Computed values

Compound & Symmetry & Case & Method & Remark & Result \\
\hline
ScGaZnO4 & R3m & -4.5% uniaxial strain along [11-20] & PET-OMat-S (machine-learned potential) & - & E_strained − E_unstrained 14.08 meV atom⁻¹; σ (uniaxial, tension positive) -8.720 GPa \\
Mg3CdO4 & Pm-3m & +2% biaxial strain in the (110) plane & PBEsol & - & E_strained − E_unstrained 7.658 meV atom⁻¹; half-trace of the in-plane stress tensor (compression negative) 5.897 GPa \\
SiGe & Pmna & +4.5% shear strain between [100] and [010] & PBE & - & E_strained − E_unstrained 5.802 meV atom⁻¹; shear stress τ 1.862 GPa \\
strontium hafnate (SrHfO3) & Imma & +3% biaxial strain in the (001) plane, other dimensions held & PBE & - & E_strained − E_unstrained 25.23 meV atom⁻¹; half-trace of the in-plane stress tensor (compression negative) 9.233 GPa \\
Fe7Co4Ni3 & P4/mmm & -1.5% uniaxial strain along [001] & CHGNet 0.3.0 (machine-learned potential) & - & E_strained − E_unstrained 0.587 meV atom⁻¹; σ (uniaxial, tension positive) -1.218 GPa \\
CoAuCuIn & F-43m & -2.4% biaxial strain in the (110) plane & PET-OMat-S (machine-learned potential) & - & E_strained − E_unstrained 13.15 meV atom⁻¹; half-trace of the in-plane stress tensor (compression negative) -6.118 GPa \\
Pb2ZrTiO6 & Pmm2 & -1.5% biaxial strain in the (001) plane & SevenNet-0 (machine-learned potential) & - & E_strained − E_unstrained 2.272 meV atom⁻¹; half-trace of the in-plane stress tensor (compression negative) -1.553 GPa \\
In3PAsBi & Pm & +0.8% biaxial strain in the (001) plane & PBE & - & E_strained − E_unstrained 1.052 meV atom⁻¹; half-trace of the in-plane stress tensor (compression negative) 0.679 GPa \\
In4AlGa3N7P & Pm & +1.5% biaxial strain in the (001) plane & GFN1-xTB (tight binding) & - & E_strained − E_unstrained 2.625 meV atom⁻¹; half-trace of the in-plane stress tensor (compression negative) 1.759 GPa \\
ZrTiSi4 & F222 & +2.4% biaxial strain in the (001) plane, other dimensions held & PBE & doubtful & E_strained − E_unstrained 15.53 meV atom⁻¹ \\
NbTi3Si2Ge2 & Pmmm & +2% uniaxial strain along [001], other dimensions held & PET-OMAD-S (machine-learned potential) & - & E_strained − E_unstrained 4.571 meV atom⁻¹; σ (uniaxial, tension positive) 4.740 GPa \\
CoPtPd2Si4 & Pm & -2% uniaxial strain along [010] & MACE-MPA-0 (machine-learned potential) & - & E_strained − E_unstrained 1.519 meV atom⁻¹; σ (uniaxial, tension positive) -1.720 GPa \\
SnSi2CGe2 & P3m1 & +2% biaxial strain in the (0001) plane, other dimensions held & r2SCAN & - & E_strained − E_unstrained 11.07 meV atom⁻¹; half-trace of the in-plane stress tensor (compression negative) 4.346 GPa \\
SrSnO2 & P21/m & +2.25% shear strain between [001] and [010] & PET-OMAD-S (machine-learned potential) & - & E_strained − E_unstrained 0.968 meV atom⁻¹; shear stress τ 0.679 GPa \\
HfZrTi2Si4 & Pm & +0.75% biaxial strain in the (010) plane & SevenNet-l3i5 (machine-learned potential) & - & E_strained − E_unstrained 1.300 meV atom⁻¹; half-trace of the in-plane stress tensor (compression negative) 1.673 GPa \\
ScAlN2 & C2/m & -2% uniaxial strain along [001] & PBEsol & - & E_strained − E_unstrained 4.856 meV atom⁻¹; σ (uniaxial, tension positive) -8.033 GPa \\
Fe3Co2Mn & P-3m1 & +2% biaxial strain in the (10-10) plane, other dimensions held & PET-OMat-S (machine-learned potential) & - & E_strained − E_unstrained 11.74 meV atom⁻¹; half-trace of the in-plane stress tensor (compression negative) 7.988 GPa \\
GaAlAsSb & R3m & -1% biaxial strain in the (10-10) plane & PBE & - & E_strained − E_unstrained 2.063 meV atom⁻¹; half-trace of the in-plane stress tensor (compression negative) -1.226 GPa \\
La4310 (La4Ni3O10) & I4/mmm & +1.5% uniaxial strain along [001] & SevenNet-l3i5 (machine-learned potential) & - & E_strained − E_unstrained 1.276 meV atom⁻¹; σ (uniaxial, tension positive) 2.150 GPa \\
Sn3Ge3Si2 & P3m1 & -1% biaxial strain in the (11-20) plane & SevenNet-0 (machine-learned potential) & - & E_strained − E_unstrained 1.099 meV atom⁻¹; half-trace of the in-plane stress tensor (compression negative) -0.641 GPa \\
cubic zinc selenide & - & +3% biaxial strain in the (111) plane, other dimensions held & Stillinger-Weber (force field) & - & E_strained − E_unstrained 19.44 meV atom⁻¹; half-trace of the in-plane stress tensor (compression negative) 4.517 GPa \\
rock-salt sodium fluoride & - & +2% biaxial strain in the (111) plane, other dimensions held & PBE & - & E_strained − E_unstrained 2.556 meV atom⁻¹; half-trace of the in-plane stress tensor (compression negative) 1.998 GPa \\
HfZr2NbO8 & Pmm2 & +3.6% biaxial strain in the (001) plane, other dimensions held & PET-OMat-S (machine-learned potential) & - & E_strained − E_unstrained 47.24 meV atom⁻¹; half-trace of the in-plane stress tensor (compression negative) 17.23 GPa \\
w-BN & P63mc & +0.5% biaxial strain in the (10-10) plane & LDA & - & E_strained − E_unstrained 0.946 meV atom⁻¹; half-trace of the in-plane stress tensor (compression negative) 5.217 GPa \\
C & Fd-3m & -1.5% uniaxial strain along [110] & PBEsol & - & E_strained − E_unstrained 4.841 meV atom⁻¹; σ (uniaxial, tension positive) -18.21 GPa \\
AlAsS2Se2 & P-4 & -2% uniaxial strain along [110] & PET-OMat-S+D3(BJ) (machine-learned potential) & - & E_strained − E_unstrained 0.263 meV atom⁻¹; σ (uniaxial, tension positive) -0.146 GPa \\
TiSiC2 & P3m1 & +3% biaxial strain in the (0001) plane, other dimensions held & MACE-MPA-0+D3(BJ) (machine-learned potential) & - & E_strained − E_unstrained 27.27 meV atom⁻¹; half-trace of the in-plane stress tensor (compression negative) 11.65 GPa \\
LaLuO3 & P3m1 & +1.5% biaxial strain in the (0001) plane & PBE+D3(BJ) & - & E_strained − E_unstrained 5.169 meV atom⁻¹; half-trace of the in-plane stress tensor (compression negative) 3.726 GPa \\
BaSr2O3 & P-3m1 & -1% uniaxial strain along [0001] & PBEsol & - & E_strained − E_unstrained 0.750 meV atom⁻¹; σ (uniaxial, tension positive) -1.192 GPa \\
MgZnHf2O6 & R3 & -0.8% biaxial strain in the (0001) plane & PET-OMAD-S (machine-learned potential) & - & E_strained − E_unstrained 1.746 meV atom⁻¹; half-trace of the in-plane stress tensor (compression negative) -3.065 GPa \\
MoTe4Br & - & two-dimensional crystal, +2% uniaxial strain in its plane, at right angles to a shortest lattice vector & PBEsol & - & E_strained − E_unstrained -0.311 meV atom⁻¹; uniaxial stress as force per unit width (positive for tension) 0.073 N/m \\
TaNb3N4 & Pmm2 & +3% biaxial strain in the (001) plane & PBEsol & - & E_strained − E_unstrained 42.73 meV atom⁻¹; half-trace of the in-plane stress tensor (compression negative) 20.78 GPa \\